First-principles data

Compound, Space group, Case, Functional, Remark, Result
nitrogen substituting for oxygen in amorphous indium gallium zinc oxide (In:Ga:Zn = 1:2:1), -, O site originally coordinated by two Ga at 1.82 and 1.87 Å and one In at 2.08 Å, HSE06 (relaxed in HSE06), "a learned potential made the glass; not checked against measurements, and a related check on crystals missed; one site in one model", effective correlation energy U_eff 0.94 eV
molybdenum borocarbide, Cmcm, "r²SCAN geometry, c < a < b setting", HSE06 + Boltzmann transport with a constant mean free path, the same calculation in r2SCAN missed its lab check; the lattice has imaginary phonons at 295 K in one or more functionals; so anisotropic that a polycrystal's value can lie far from the mean, 1/(e·abs(mean R_H)) at 295 K 3.06 ×10²² cm⁻³; μ_H(295 K) per nm of mean free path 1.79 cm2/V·s
"MeCN adsorbed on hydroxylated α-Al2O3(0001), with 15.3 bridging OH per nm²", -, "molecular adsorption, coverage 0.73 nm⁻²", ωB97M-V//r²SCAN+rVV10, not checked against measurements, E_ad (negative values indicate attraction to the surface) -0.52 eV
bare C54-TiSi2(001), -, "C atom (in C4H10N; bonded to 3 H and C, and to Ti of the surface) of reacted Ta(NtBu)(NEt2)3 (split into C12H29N3Ta (on Si and Ti) and C4H10N (on Si and Ti)), coverage 0.64 per nm²", PBEsol ΔSCF on r²SCAN+rVV10 geometries, "not checked against measurements; the thin slab distorts; the surface is metastable, as it has a lower form; other products may be lower", "core-level C 1s binding-energy shift (relative to C bonded to 3 H and C in gaseous Ta(NtBu)(NEt2)3, 1.53 Å from its heavy neighbour, after adding the adsorbate-free surface's work function) -1.15 eV"
"H2S at the mono-H-terminated Ge(111) surface, one H per topmost Ge", -, "molecular adsorption, coverage 0.80 nm⁻²", RPBE-D3//r²SCAN+rVV10, not checked against measurements, E_ad (negative values indicate attraction to the surface) -0.15 eV
gaseous Fe(CO)2⁻, -, anion of: dicarbonyliron, ωB97M-V//ωB97X-D3(BJ), a ground state's spin is unsure; spin-contaminated, multiplicity of the electronic ground state 2
gaseous HfF3(NH3)⁻, -, "singlet, anion of: amminetrifluorohafnium", ωB97X-D3(BJ), -, maximum F-Hf-N angle 179 deg
first transition state in the aqueous cleavage of the Si-O bond of Si(CH2Cl)(OH)2-OSiH3 (a cluster model of a low-k film or a silane's monolayer) by OH⁻, -, "3 further explicit waters, etchant at 1 mol/L, associative path; at this point: Si-O forms and H transfer", B3LYP-D4/C-PCM, -, Si(central)–O(leaving) bond length 1.669 angstrom; absolute value of the imaginary frequency 158 cm^-1; forming Si–O bond distance 2.382 angstrom; angle θ between the incipient bond and the bond to the leaving group (LG) 175 deg
"AlCl3 on dried a-SiO2, free OH density 1.4 × 10¹⁴ cm⁻², with strained, exposed Si", -, "molecular adsorption, coverage 0.69 nm⁻²", r²SCAN+rVV10, "this method missed its lab check; one small patch, and a learned potential made the glass; the surface is metastable, as it has a lower form; at best metastable, as a reacted form is lower in r2SCAN+rVV10", adsorption energy with respect to 1/2 Al2Cl6(g) -0.88 eV
Ru(0001)-(2×2) with 0.25 ML of O in hcp sites, -, "C atom (in C7H5O2Ru; bonded to H, 2 C and Ru; one of 5 alike) of reacted RuCpEt(CO)2 (split into C7H5O2Ru (on Ru) and C2H5 (on Ru)), at a coverage of 0.99/nm²", PBEsol ΔSCF on r²SCAN+rVV10 geometries, not checked against measurements; other products may be lower, "core-level C 1s binding-energy shift (relative to C bonded to H, 2 C and Ru in gaseous RuCpEt(CO)2, after adding the adsorbate-free surface's work function) -0.83 eV"
CO2* dissociation to CO* + O* on the CoAl(110) surface exposing both Al and Co, -, -, RPBE//rev-vdW-DF2, -, forward activation barrier from the adsorbed reactant 0.14 eV; E_TS relative to the gas-phase reactant 0.16 eV
bare W(110), -, "reaction MoCl5 → MoCl4* + Cl* at a full inhibitor layer of butylphosphonic acid (bound by BuPO3H2 → PC4H10O3* + ½ H2; 5.4 per nm²), 1.48 nm² cell, gas at 10 Pa", transition-state theory on rev-vdW-DF2//r²SCAN+rVV10, "not checked against measurements; a by-product's leaving isn't counted; a product has no bond to the surface, and might desorb; an unconfirmed saddle; each molecule is taken to wait as the bound ion; other bonds change too; the adsorbed precursor is ionized, so this holds only at about one per cell; the product can fall back, so it assumes a further step that takes 1 s; with estimated vibrations", "base-10 logarithm of the per-site net rate in s⁻¹ at 250 °C, assuming no competing reactions -6.9; base-10 logarithm of the per-site net rate in s⁻¹ at 400 °C, assuming no competing reactions -6.6; base-10 logarithm of the per-site net rate in s⁻¹ at 550 °C, assuming no competing reactions -7.9"
"the aqueous conversion of [Mg(C6H5O7)(H2O)3]⁻ (octahedral, singlet, ligand bound by 1 alcohol OH and 2 carboxyl O, protonated at coordinated alcohol O) to [Mg(C6H5O7)(H2O)4]⁻ (octahedral, singlet, ligand bound by 1 alcohol OH and 1 carboxyl O, protonated at coordinated alcohol O)", -, "balanced by liquid water; ligand, in any protonation state: citrate", r²SCAN-D4/SMD//B3LYP-D4 with no outer waters, not checked against measurements, ΔG° at 25 °C 18.5 kJ mol⁻¹
Ge segregated to a substitutional site at the Σ5 (210)[001] STGB in fcc Cu, -, "30-site bicrystal (narrowest width 3.6 Å, GBs 12 Å apart) with one Ge per 0.14 nm² of GB, stretched normal to the GB plane at 0 K with the lateral cell vectors frozen", RPBE, not checked against measurements, relative change in ideal tensile strength σ_max from the clean-boundary value -27.2 %
Al(CH3CH(CH2)CH3)2* + TaBr5* → Al(CH3CH(CH2)CH3)2Br* + TaBr4* on the Al-terminated Al3Ta(110) surface, -, -, harmonic transition-state theory on r²SCAN+rVV10//rev-vdW-DF2, the same calculation in rev-vdW-DF2 missed its lab check on barriers, "log10(k_rev/s⁻¹) at 300 °C, per site at unit coverages 0.4"
monoclinic hafnium oxide, -, "N(i)-H(i) associate, charge +2, atom: O with 1 N at 1.44 Å and 3 Hf at 2.21 to 2.39 Å, 1.4 Å from the defect", r2SCAN, -, ground-state q_Bader(O) -0.89 e; shift in the QTAIM atomic charge of O from its value in the defect-free crystal 0.40 e
"fluorinated wurtzite ZnO(10-10), with 11.9 F per nm²", -, "reaction Zn(tfac)* + F* + Htfac(g) → Zn(tfac)2* + HF(g) (tfac = trifluoroacetylacetonate) at a top Zn atom (originally bonded to 4 F and 1 O), 1.34 nm² cell", ωB97M-V//r²SCAN+rVV10, "not checked against measurements; the surface is metastable, as it has a lower form", ligand uptake energy (negative = exothermic) -0.61 eV
"Si(100)(2×1) with 0.5 ML OH and 0.5 ML H paired on each dimer, with OH confined to one side of the row", -, "C atom (in C4H8O; bonded to H, O and C, and to Si of the surface) of reacted butanal (inserted into a surface Si-Si bond), at a coverage of 0.85/nm²", r²SCAN+rVV10, other products may be lower, d(C–H) 1.10 angstrom; d(C–O) 1.43 angstrom; internuclear distance of the carbon-carbon bond 1.52 angstrom; adsorbate–surface C–Si bond length 1.92 angstrom; height relative to the topmost heavy atom of the surface before adsorption -0.1 angstrom
the third transition state in the aqueous cleavage of the Si-O bond of Si(OSiH3)(CH3)2-OSiH3 (a cluster model of a low-k organosilicate) by water, -, "3 further explicit waters, in pure water, associative path; at this point: Si-O breaks and 2 H transfers", B3LYP-D4/C-PCM, -, Si(central)–O(leaving) bond length 1.895 angstrom; absolute value of the imaginary frequency 345 cm^-1
otherwise clean Ge(001)-(2×1) surface, -, "reaction Cl* + H* → HCl(g) (recombinative desorption) at neighbouring atoms of two dimers in one row (Ge-Cl and Sn-H), surface cell area 2.56 nm²", r²SCAN+rVV10, this method missed its lab check on barriers, activation energy 1.11 eV; ΔE‡_rev (adsorbed products) 0.09 eV; overall energy barrier including desorption (largest rise from any state to a later one) 1.37 eV
zinc blende boron nitride, -, "P(i), +3 charge state, 1 × 10²⁰ defects per cm³, excluding phonon scattering by free carriers", PBEsol (partly with r²SCAN force constants) + T-matrix and Boltzmann transport, "the same calculation in r2SCAN missed its lab check on dopants that give free carriers; the defect's scattering is probably a little low; from a small supercell, whose images affect the defect strongly", average inverse relaxation time for phonon-defect scattering at 3 THz 0.90 ns⁻¹; average inverse relaxation time for phonon-defect scattering at 4 THz 3.2 ns⁻¹; average inverse relaxation time for phonon-defect scattering at 6 THz 22 ns⁻¹; average inverse relaxation time for phonon-defect scattering at 8 THz 120 ns⁻¹; average inverse relaxation time for phonon-defect scattering at 12 THz 320 ns⁻¹; average inverse relaxation time for phonon-defect scattering at 16 THz 210 ns⁻¹
MoOCl4(ads) → MoCl4(ads) + O(ads) on Mo(110) at a Cl precoverage of 8.0 nm⁻², -, 1.12 nm² surface supercell, optB88-vdW//rev-vdW-DF2, "the same calculation in rev-vdW-DF2 missed its lab check on clean surfaces' barriers; the layer rearranges into a higher form than its reference, and a lower one may exist; it binds differently on the clean surface", "coverage-induced shift of the transition-state energy from its clean-surface value, both relative to the gas phase 4.87 eV"
gaseous difluoromethane (CH2F2), -, "C atom (bonded to 2 H and 2 F), free gas-phase molecule", RPBE ΔSCF on r²SCAN+rVV10 geometries, -, "C 1s binding energy (referenced to the vacuum level, calibrated to one measured line) 296.12 eV; C 1s core-level shift with respect to C bound to 4 H atoms in gaseous CH4 5.28 eV"
electron-impact dissociative attachment of GeFCl gas forming GeCl and F⁻, -, -, B2GP-PLYP-D3(BJ)//ωB97X-D3(BJ), not checked against measurements, thermodynamic threshold energy at 0 K 2.07 eV